Simulation summary

HSE06 on r²SCAN geometries gives an O atom (bonded to 2 In and 2 Zn; to 1 In and 2 Zn without the defect; 2.71 Å from the defect) at an O vacancy holding one H (charge -1; as H on metal; the missing O was bonded to 2 In and 2 Zn; nearest metals Zn at 1.8 Å, Zn at 1.9 Å, In at 2.1 Å, In at 2.6 Å and Zn at 3.7 Å) in In-Ga-Zn oxide (amorphous, 3:1:1 metal atomic ratio) (remark: such values missed their lab check; a learned potential made the glass; it may ionize in a larger cell; metals trap two of the electrons, and in HSE06 such forms are almost never as stable as charge +1) a ¹⁷O quadrupole coupling constant (C_Q) of 4.95 MHz.

r2SCAN gives Ni substituting for Ti at the (113) twin boundary in C54 TiSi2 (substituting for Ti 1.2 Å from the boundary plane, one solute atom per 0.72 nm², with a the shortest axis and c the longest) (remark: not checked against measurements) an energy of the segregated solute minus that of the solute on a substitutional site in bulk TiSi2 of -1.89 eV.